{"compound": "TiMnI₆", "space_group": "R3, rhombohedral", "method": "rev-vdW-DF2", "remark": "doubtful: the gap is so narrow that the bands may be inverted", "hole conductivity effective mass (directional harmonic mean) [m₀]": 0.999}
{"compound": "SnCN₂H₅I₂Br", "space_group": "Pm, monoclinic", "method": "PBEsol+D3", "hole conductivity effective mass (directional harmonic mean) [m₀]": 0.161}
{"compound": "Ge5STe4", "space_group": "Cm", "method": "DFT (PBE)", "hole conductivity effective mass (directional harmonic mean) [m₀]": 0.069}
{"compound": "As₃SbSe₃Te₃", "system": "2D sheet", "method": "DFT (r2SCAN)", "hole conductivity effective mass (directional harmonic mean) [m₀]": 0.319}
{"compound": "HfZrSn2S8", "space_group": "Pm", "method": "DFT-LDA", "hole conductivity effective mass (directional harmonic mean) [m₀]": 0.695}
{"compound": "Li₂NaN₃O₆", "space_group": "Imm2, orthorhombic", "method": "DFT (PBE)", "remark": "doubtful", "hole conductivity effective mass (directional harmonic mean) [m₀]": 4.077}
{"compound": "ordered CdSe₀.₈Te₀.₂", "space_group": "I4̄m2, tetragonal", "method": "DFT (PBE)", "hole conductivity effective mass (directional harmonic mean) [m₀]": 0.131, "Hill-averaged shear modulus GH [GPa]": 14.53, "E_VRH [GPa]": 39.17, "C11 [GPa]": 67.43, "C12 [GPa]": 25.04}
{"compound": "ordered ZrSn₀.₅Si₀.₅O₄", "space_group": "P1̄, triclinic", "method": "DFT (r2SCAN)", "hole conductivity effective mass (directional harmonic mean) [m₀]": 2.116}
{"compound": "ZnCdMgTe₃", "space_group": "P3m1, trigonal", "method": "PBE+D3", "hole conductivity effective mass (directional harmonic mean) [m₀]": 0.235}
{"compound": "Zn2SiGeP4", "space_group": "I-4", "method": "revPBE", "hole conductivity effective mass (directional harmonic mean) [m₀]": 0.270}
{"compound": "ordered KBr₀.₇₅Cl₀.₂₅", "space_group": "Im3̄m, cubic", "method": "revPBE", "hole conductivity effective mass (directional harmonic mean) [m₀]": 1.067}
{"compound": "Al₄InBN₆", "space_group": "Cm, monoclinic", "method": "DFT (PBEsol)", "remark": "doubtful", "hole conductivity effective mass (directional harmonic mean) [m₀]": 1.372}